Simulation summary

Crystal, System, Theory, Average O-Co bond length to the surface [angstrom], Average Bader charge on each molecule's largest adsorbed fragment [e], "Δμ_z of the cell relative to the uninhibited surface, with z along the outward normal and positive meaning positive end outward [e Å]"
wurtzite CoO(0001) with 5.7 bridging OH per nm² (a model of native cobalt oxide), "full inhibitor layer of acetylacetone (enol) (bound by Hacac + OH* → C5H7O2* + H2O), 1.40 nm² cell, 2.8 molecules per nm²", r2SCAN+rVV10, 2.08, -0.80, 1.07